The (001) surface of FeSb2 (Pnnm) (6.2 Å film) was studied in LDA (remark: doubtful), where its work function Φ equals 4.36 eV. The (100) face of Ru$_2$GaP (#4) (t$_{film}$ = 9.4 Å) was studied in GGA-PBE, where its work function Φ equals 4.60 eV.